Calculations on GaInSb$_{2}$ in P3m1, no. 156 with r²SCAN yield a lowest optical phonon at the zone centre (negative if imaginary) of 35.14 cm⁻¹.
Calculations on CdZnCl4 in C2/m with PBE+D3(BJ) yield a lowest optical phonon at the zone centre (negative if imaginary) of 55.89 cm⁻¹ and a mean electronic relative permittivity of 3.528.